Simulation summary

| Compound | Symmetry | Case | Theory | Remark | Result |
|---|---|---|---|---|---|
| Sc4Ag2ZnGa | R-3m | (11-20) face, 7.1 Å film | SOGGA | - | density of electronic states g(E) within roughly 0.2 eV on either side of the Fermi level 1.059 states/eV per atom |
| V8Ni | I4/mmm | (100) surface, 17.4 Å film | DFT (LDA) | doubtful: the cells may be in different spin or electronic states, so their differences needn't come from the stated change | density of electronic states g(E) within roughly 0.2 eV on either side of the Fermi level 1.290 states/eV per atom |
| HfGe | - | (001) film, about 10 Å thick | MS-B86bl | - | density of electronic states g(E) within roughly 0.2 eV on either side of the Fermi level 0.320 states/eV per atom |
| TiPt5 | - | (100) film, about 10 Å thick | HISS | - | density of electronic states g(E) within roughly 0.2 eV on either side of the Fermi level 0.514 states/eV per atom |
| Pd3Au2AgSn6 | C2/m | (1 0 0) face, 19.8 Å film | DFT-HSE06 | - | density of electronic states g(E) within roughly 0.2 eV on either side of the Fermi level 0.307 states/eV per atom |
| TaIr4Al5 | P4/mmm | (101) surface, 8.7 Å film | DFT (LDA) | - | density of electronic states g(E) within roughly 0.2 eV on either side of the Fermi level 0.424 states/eV per atom |
| MnCu2In | Fm-3m | - | OFR2 | - | density of electronic states g(E) within roughly 0.2 eV on either side of the Fermi level 0.356 states/eV per atom; mean carrier speed at the Fermi energy 7.739 10⁵ m/s; spin polarization near EF -16.53 %; maximum local spin moment 3.807 μ_B |
| TiMoSn | I4/mmm | (1 1 0) face, 6.7 Å film | SCAN+rVV10 | - | density of electronic states g(E) within roughly 0.2 eV on either side of the Fermi level 1.008 states/eV per atom |
| Ta4NbW | P4/mmm | - | r2SCAN+SOC | - | density of electronic states g(E) within roughly 0.2 eV on either side of the Fermi level 1.093 states/eV per atom |
| CaY2Te3 | P-3m1 | (11-20) face, 8.7 Å film | DFT-r2SCAN | - | density of electronic states g(E) within roughly 0.2 eV on either side of the Fermi level 0.490 states/eV per atom |
| Ti2VC3 | I4/mmm | (1 0 0) face, 4.5 Å film | DFT-HSE06 | doubtful | density of electronic states g(E) within roughly 0.2 eV on either side of the Fermi level 0.296 states/eV per atom |
| Ru3NiAl6 | Amm2 | (0 1 0) face, 8.6 Å film | DFT-PBEsol | - | density of electronic states g(E) within roughly 0.2 eV on either side of the Fermi level 0.505 states/eV per atom |
| Ag8Cu | R-3 | (0001) face, 13.8 Å film | DFT (LDA) | - | density of electronic states g(E) within roughly 0.2 eV on either side of the Fermi level 0.316 states/eV per atom |
| NiAu3 | P4/mmm | - | HSE03 | - | density of electronic states g(E) within roughly 0.2 eV on either side of the Fermi level 0.362 states/eV per atom; mean carrier speed at the Fermi energy 7.037 10⁵ m/s |
| Cs2OsCl6 | Fm-3m | - | AM05 | - | density of electronic states g(E) within roughly 0.2 eV on either side of the Fermi level 0.745 states/eV per atom; spin polarization near EF -99.96 %; maximum local spin moment 1.375 μ_B |
| Zr2WVC4 | - | (11-20) film, about 8 Å thick, with Nb for the outermost Zr | HSE12s | doubtful: the cells may differ in a second way, such as a distortion that only some of them made, so their differences needn't come from the stated change | density of electronic states g(E) within roughly 0.2 eV on either side of the Fermi level 0.342 states/eV per atom |
| Mo2VS3Se3 | Cm | sheet, 2 layers | SCAN+rVV10 | - | density of electronic states g(E) within roughly 0.2 eV on either side of the Fermi level 0.395 states/eV per atom |
| CaLaPd4Ge2 | P-6m2 | (11-20) surface, 6.5 Å film | DFT-HSE06 | - | density of electronic states g(E) within roughly 0.2 eV on either side of the Fermi level 0.320 states/eV per atom |
| MgZrPd2 | - | (110) film, about 9 Å thick, with Zn for the outermost Mg | DFT (LDA) | doubtful | density of electronic states g(E) within roughly 0.2 eV on either side of the Fermi level 0.661 states/eV per atom |
| TiNbVIr | F-43m | (1 1 0) face, 8.7 Å film | DFT-r2SCAN | - | density of electronic states g(E) within roughly 0.2 eV on either side of the Fermi level 0.945 states/eV per atom |
| TaW5Mo4 | P4/mmm | - | DFT-HSE06 | doubtful | density of electronic states g(E) within roughly 0.2 eV on either side of the Fermi level 0.374 states/eV per atom |
| TiAl | Pmma | (010) surface, 17.4 Å film | r2SCAN+D3(BJ)-ATM | - | density of electronic states g(E) within roughly 0.2 eV on either side of the Fermi level 0.965 states/eV per atom |
| W2ReS5Se | Cm | sheet, 1 layer | r2SCAN+D3(BJ) | - | density of electronic states g(E) within roughly 0.2 eV on either side of the Fermi level 0.435 states/eV per atom |
| PdTl2 | I4/mcm | - | DFT-HSE06 | - | density of electronic states g(E) within roughly 0.2 eV on either side of the Fermi level 0.340 states/eV per atom |